Computed values

hexagonal CaCuGe in No. 194; HISS (remark: doubtful: it relaxed to a cell whose proportions differ from the given one's by over 8%); density of states within about 0.2 eV of the Fermi level: 0.654 states/eV per atom
tetragonal NbWC in No. 129; PET-MAD-S 1.6 (machine-learned potential) (remark: without LO-TO splitting); top optical phonon: 694 cm⁻¹